| Compound | Case | Method | Remark | Result |
|---|---|---|---|---|
| the gas-phase dissociative electron attachment e⁻ + Ni(Me-amd)2 → Ni(Me-amd) + Me-amd⁻ | Me-amd: N,N'-dimethylacetamidinato | B2GP-PLYP-D3(BJ)//ωB97X-D3(BJ) | not checked against measurements | thermochemical onset at 0 K 1.63 eV |
| substitutional F at the O site in amorphous InGaZnO4 | at an O site originally bonded to Zn at 1.96 Å, In at 2.03 Å, In at 2.08 Å | HISS | a learned potential made the glass; not checked against measurements; one site in one model | Fermi level, counted upwards from the conduction band minimum, at which the ion takes two electrons and parts into a neutral O vacancy and a distant ion (charge +1) -0.10 eV |
| Si vacancy near the SiO2/relaxed Si0.75Ge0.25(001) interface | 3.8 Å into the Si0.75Ge0.25 from interface 1, at a site bonded to 1 Ge + 3 Si, Fermi level at the VBM of Si0.75Ge0.25, against Si | HSE06 | one site in one model; includes a wider rearrangement of the stack; the carrier is trapped on other atoms nearby; its rebonding leaves an atom further out short of a bond; the defect moves or rebonds away from this site; not checked against measurements | ΔH_f (q = -2) 4.42 eV |
| the reaction cyclo[CH2CH2CH2CHCH]* → cyclo[CH2CH2CHCHCH]* + H* on Al-terminated NiAl(100) | - | rev-vdW-DF2 | - | length of the breaking C-H bond in the transition state 1.86 Å; TS imaginary mode frequency with a frozen slab (absolute value) 474 cm⁻¹; net QTAIM charge on the adsorbate in the transition state -1.55 e; ZPE(TS) − ZPE(reactant state) -0.16 eV |